Simulation summary

Formula, Symmetry, System, Theory, Calculated width of the largest electronic gap close to EF [eV], Calculated E_LUMO − E_HOMO [eV], lab value
In7P3As4, No. 146, "Si_P, 1 in 6", r2SCAN, 0.392, 0.000, -
stannite copper zinc germanium sulfide, -, -, WC, 0.421, 0.421, "band gap 2.25 eV (stannite, 300 K, direct)"